formula	case	theory	remark	ionization potential [eV]
ordered AlSe0.5S0.5	free-standing 2D crystal	PBE	doubtful	5.93
ordered WSe1.5S0.5	free-standing 2D crystal, +2% in-plane biaxial strain	PW91	doubtful	5.40
WTe2	sheet, -0.5% biaxial strain in its plane	PBE	-	4.63
zirconium nitride bromide	free-standing 2D crystal, using the ZrNCl cell parameters	revPBE	-	6.05
SnPt2S2Te3Se	free-standing 2D crystal, uniaxially strained by +2.4% along a shortest lattice vector	r2SCAN+rVV10	doubtful	5.59
Bi3SbTe6	free-standing 2D crystal, +1.2% in-plane biaxial strain	PBE	-	5.25
barium tin oxide (BaSn3O4)	free-standing 2D crystal	PBEsol	doubtful	3.06
zinc tin oxide (ZnSn3O4)	free-standing 2D crystal	PW91	doubtful	5.29
ScSbSe2Te	free-standing 2D crystal, +2% in-plane biaxial strain	RPBE	doubtful	6.04
molybdenum disulfide	free-standing 2D crystal	HSE06	-	6.37
indium monosulfide	free-standing 2D crystal	LDA	-	6.48
InSbSeTe2	sheet, on the lattice of BiSbSeTe2	HSE06	doubtful	5.91
GeSb2Se4	free-standing 2D crystal	LDA	doubtful	4.88
ordered In0.5Ga0.5Te	free-standing 2D crystal	PBE	doubtful	5.41
gallium(II) sulfide	free-standing 2D crystal	LDA	-	6.31
antimony telluride	free-standing 2D crystal, uniaxial Δa/a0 = +1.6% at fixed transverse dimensions, with a the shortest lattice vector	PBEsol	-	4.97
BiSbTe3	sheet	rSCAN	-	5.31
tin monosulfide	free-standing 2D crystal, using the SnSe cell parameters	PBE	doubtful: a control may not isolate what it is meant to, or may not be quite as described	5.02
HfZrSe6	sheet	PBE	doubtful	5.08
bismuth indium bromide (BiInBr6)	free-standing 2D crystal, +1.2% in-plane biaxial strain	PBEsol	-	7.12
ordered Ga0.5Al0.5Te	free-standing 2D crystal, +1.6% in-plane biaxial strain	PBEsol+SOC	doubtful	5.37
GeBi2Te4	free-standing 2D crystal	HSE06	doubtful	5.50
ordered WS1.5Se0.5	free-standing 2D crystal, -2% in-plane biaxial strain	PBE	doubtful	5.67
HfTi3Se6S2	free-standing 2D crystal, using the HfSn3Se6S2 cell parameters	PBEsol	-	5.75